First-principles data

1. strained Si(001)-2x1:Cl (+3.0% in-plane, negative for compression), reaction H2(g) + Cl* → H* + HCl(g) (exchange with a surface group; the two bonds swap partners) at a surface Si atom, 2.51 nm² supercell: HSE06-D3(BJ)//r²SCAN+rVV10 (remark: not checked against measurements) forward reaction barrier from the adsorbed state 1.87 eV, apparent activation energy (TS relative to the separated reactants) 1.83 eV, energy barrier of the reverse surface reaction, from adsorbed products 1.24 eV
2. SiO2(101) (α-cristobalite, 4.9 Si-H/nm²), reaction SiMe3(NMe2) → SiMe3* + NMe2* (opening one of the surface's Si-O bonds; SiMe3(NMe2) = (dimethylamino)trimethylsilane), surface cell area 1.63 nm²: r²SCAN+rVV10 (remark: this method missed its lab check on barriers) transition-state energy relative to the adsorbed state 1.74 eV, apparent barrier (transition state vs. separated reactants) 1.32 eV